First-principles data

Na3SCl [P63mc] | r2SCAN+rVV10 | lowest optical phonon frequency at Γ: 32 cm⁻¹ | wavenumber of the highest vibrational mode at the Brillouin zone center with TO–LO splitting: 304 cm⁻¹ | mean infrared-active phonon frequency: 191 cm⁻¹